Computed values

crystal; space group; case; method; result
cubic Ca₂AuAs; Fm-3m, cubic; +3% biaxial strain parallel to (110), zero out-of-plane strain; CHGNet 0.3.0 (machine-learned potential); frequency of the lowest Γ-point optical mode (negative values denote imaginary frequencies) -28.07 cm^-1
MoO3; -; sheet, +2% biaxial strain in its plane; PBE; electron affinity (EA) 6.41 eV